First-principles data

* the gas-phase dissociative electron attachment e⁻ + SeH(NH2) → SeH + NH2⁻: ωB97M-V//ωB97X-D3(BJ) (remark: not checked against measurements) thermochemical threshold energy at 0 K 1.65 eV
* gas-phase dissociative electron attachment e⁻ + CoCl2(py) → CoCl(py)⁻ + Cl, py: pyridine: ωB97M-V//ωB97X-D3(BJ) (remark: not checked against measurements; a ground state's spin is unsure; spin-contaminated) thermochemical threshold energy at 0 K 2.80 eV
* the gas-phase dissociative ionization e⁻ + MoF2Cl4 → MoF2Cl3⁺ + Cl + 2 e⁻: B2GP-PLYP-D3(BJ)//ωB97X-D3(BJ) (remark: not checked against measurements) thermochemical threshold energy at 0 K 10.84 eV
* gas-phase dissociative ionization e⁻ + Ta(NEt)I3 → Ta(NEt)I2⁺ + I + 2 e⁻: r2SCAN-D4//ωB97X-D3(BJ) (remark: not checked against measurements) thermochemical threshold energy at 0 K 10.89 eV
* reaction CF2Br2(g) + e⁻ → CFBr2(g) + F⁻(g): ωB97M-V//ωB97X-D3(BJ) (remark: not checked against measurements) thermochemical threshold energy at 0 K 1.56 eV
* reaction H2NO(g) + e⁻ → NH2⁺(g) + O⁻(g) + e⁻: PBE0-D3(BJ)//ωB97X-D3(BJ) (remark: not checked against measurements) thermochemical threshold energy at 0 K 13.69 eV
* reaction AlH(NCO)(g) + e⁻ → AlH⁻(g) + NCO(g): B2GP-PLYP-D3(BJ)//ωB97X-D3(BJ) (remark: not checked against measurements) thermochemical threshold energy at 0 K 3.85 eV
* gas-phase DI channel e⁻ + RuOF3 → 2e⁻ + RuF3⁺ + O: CCSD(T)//ωB97X-D3(BJ) (remark: not checked against measurements; some of this molecule's thresholds have a large triples correction; a ground state's spin is unsure) thermochemical threshold energy at 0 K 14.74 eV
* gas-phase DI channel e⁻ + SiHCl2 → 2e⁻ + SiCl2⁺ + H: ωB97M-V//ωB97X-D3(BJ) (remark: not checked against measurements) thermochemical threshold energy at 0 K 11.47 eV
* gas-phase dissociative electron attachment e⁻ + SiMe(OEt) → Si(OEt) + CH3⁻: ωB97M-V//ωB97X-D3(BJ) (remark: not checked against measurements) thermochemical threshold energy at 0 K 3.16 eV
* gas-phase dissociative electron attachment e⁻ + WO2Et2 → WO2Et⁻ (rearranged) + C2H5: B2GP-PLYP-D3(BJ)//ωB97X-D3(BJ) (remark: not checked against measurements) thermochemical threshold energy at 0 K 0.27 eV
* reaction RhF2(OH)(g) + e⁻ → RhF2⁻(g) + OH(g): CCSD(T)//ωB97X-D3(BJ) (remark: not checked against measurements) thermochemical threshold energy at 0 K -0.62 eV